DFT results

HISS run on Si-site C near the boundary between SiO₂ and polar-face 4H-SiC, 3.2 Å inside 4H-SiC from interface 1, where its Si face (0001) meets SiO₂, site bonded to 4 C (remark: one site in one model; shallow levels aren't counted) finished: energetically favored charge state across the whole 4H-SiC bandgap = 0.00 e
HISS run on a C dangling bond (backed by three Si) with added H near the interface of Al2O3 on 4H-SiC(0001), 1.1 Å into the 4H-SiC from interface 2, the C face, (000-1), of 4H-SiC against Al2O3 (remark: one site in one model; shallow levels aren't counted; a lower structure may be missing) finished: energetically favored charge state across the whole 4H-SiC bandgap = 0.00 e